Calculations on interstitial Ga in MoN [Pnma] with PBEsol on r2SCAN geometries (remark: not checked against measurements; the perfect host can distort, which makes this less sure; it pushes an atom of N off its site) yield a dissolution energy of Ga, referenced to bulk Ga of 7.20 eV.

With PBEsol, we obtain for the band of the Si-O stretch of OH bonded to Si (mixed with the bend of OH bonded to Si; motion of the slab's own bonds; the higher in wavenumber of 2 such; one mode per cell) at the reacting site before the step O-SiMe3* + SiH2Cl2 → O-SiH2Cl* + SiMe3Cl (earlier: SiMe3(NMe2) binds at O-H and loses NMe2 as HNMe2) on α-cristobalite SiO₂(101) with a single-silanol density of 4.9 nm⁻² (1.6 nm² per periodic cell) (remark: such values missed their lab check in r2SCAN+rVV10) a harmonic normal-mode frequency of 928 1/cm.

Calculations on Re at the Cu Σ11 (113) symmetric tilt GB with [11̄0] tilt axis (fcc) (1 solute atom per 0.85 nm²) with r²SCAN (remark: only its sign was checked against measurements) yield a Rice-Wang change in work of separation per solute atom, solute left in its as-cleaved position (negative if embrittling) of 1.16 eV and a change in the Griffith work of interfacial separation due to the solute (solute left at the site where cleavage finds it) of 0.22 J/m2.

Calculations on a Hf–Mg defect pair (Hf_Si–Mg_Si) in β-Si₃N₄ (overall spin moment 0 μB when the defect charge is 0, 1 μB when it is -1) with r²SCAN (remark: from an extrapolated curve; such values missed their lab check) yield a Franck–Condon shift dFC in charge state 0, from the geometry of charge state -1 of 1.33 eV.

Calculations on tetragonal (P4mm) PbZr₀.₅Ti₀.₅O₃(001) sandwiched between short-circuited Pt(001) electrodes (16 cation planes thick, ending in (Zr,Ti)O2 below and PbO above, ordered alloy, fcc Pt strained to fit the film, abrupt single-domain model, polarized away from the top interface) with HSE06 band edges on the r2SCAN+rVV10 line-up (remark: this method missed its lab check) yield a Schottky barrier for electrons ΦBn (P away from the contact) of 2.28 eV, an electron injection barrier at the electrode to which the polarization points of 1.21 eV, a p-type SBH (polarization away from the interface) of 1.26 eV and a p-type SBH (polarization into the interface) of 2.34 eV.

With r2SCAN on HSE06 geometries, we obtain for a Ca dopant on a Si site in 4H-SiC (4H polytype, charge 0, spin 1, on the quasi-cubic site of Si, about Cs symmetry, nucleus: Si with 4 C at 1.87 to 1.89 Å, 4.49 Å from the atom with the most spin, mean of 2 alike) an integrated spin magnetization in the atom's Voronoi volume of 0.009 electrons.

Calculations on gallium-doped Hf₀.₂₅Zr₀.₇₅O₂, monoclinic P21/c polymorph, 12.5% cation-site substitution, 3.12% of O sites vacant as compensation (unstressed, disorder represented by a single Zr₂₁Hf₇Ga₄O₆₂ quasirandom cell) with PBEsol (remark: not checked against measurements; the polar phase is strongly distorted) yield an energy difference from the polar Pca2_1 phase, E − E(Pca2_1) of -47.1 meV per formula unit.

Calculations on Si₂H₆ adsorbate on the (010) face of fluorinated β-Ga₂O₃, 2.9 terminal F/nm² and 8.7 bridging F/nm² (coverage 0.73 × 10¹⁴ cm⁻², molecular state) with RPBE-D3//r2SCAN+rVV10 (remark: not checked against measurements; the surface is metastable, as it has a lower form; at best metastable, as a reacted form is lower in r2SCAN+rVV10) yield an Ead (negative values indicate attraction to the surface) of -0.62 eV.

With transition-state theory on RPBE with r2SCAN+rVV10's prefactor, we obtain for a single W adatom at a B step (with a triangular microfacet) of Mg(0001) (remark: the same calculation in r2SCAN+rVV10 missed its lab check on barriers; the adatom is metastable, as it's lower once it enters or rearranges the surface; functionals disagree on its spin; the prefactor is assumed, and may be tenfold off) a per-path rate constant for hopping along the foot of the step at 25 °C of 3e+09 s⁻¹, a per-path rate constant for hopping along the foot of the step at 100 °C of 1e+10 s⁻¹ and a per-path rate constant for hopping along the foot of the step at 250 °C of 3.9e+10 s⁻¹.

Calculations on Al(N(CH3)2)3 adsorbed on Al-terminated θ-CuAl2(001) precovered with 1.1 iPr-amd per nm² (1.83 nm² cell, iPr-amd: N,N'-diisopropylacetamidinate) with rev-vdW-DF2 (remark: the surface itself rearranges) yield a ΔΦ_ads of -0.14 eV and a highest-frequency harmonic mode of the adsorbate of 3013 1/cm.

With r²SCAN, we obtain for an In atom (with a share of the trapped electrons; neighbours O at 2.22, 2.26, 2.28 and 2.49 Å; nearest metal Ga at 2.80 Å; 2.67 Å from the defect) at interstitial H (charge -1; as a hydroxyl; nearest metals Ga at 2.5 Å, In at 2.7 Å, In at 2.8 Å, In at 3.0 Å and In at 3.1 Å) in amorphous In-Ga oxide (In:Ga = 2:1) (remark: not checked against measurements; a learned potential made the glass; it may ionize in a larger cell; metals trap two of the electrons, and in HSE06 such forms are almost never as stable as charge +1; includes a lasting rearrangement of the glass; without the cell's charged background, about 0.2 eV higher per unit of positive charge; with the core hole its sign may differ) an initial-state contribution to the In 1s binding energy shift from the average over In atoms in the defect-free film of 0.52 eV and an initial-state ΔBE(In 1s) vs. the same atom without the defect of 0.14 eV.

Calculations on Si–H bond breaking in the silicon cluster model Si(SiH₃)(OH)₂–H by the F⁻ anion and NH₄⁺ cation in aqueous solution (microsolvated by 3 additional H2O, c(preassociated etchant) = 1 mol/L, associative path) with ωB97M-V/C-PCM//B3LYP-D4 (remark: this method missed its lab check) yield a ΔG‡ at 25 °C (maximum rise in G from the reactants or any prior minimum) of 60.4 kJ/mol and a log10(k_Eyring/s⁻¹) per bond at 25 °C with 1 mol/L pre-associated etchant of 2.2.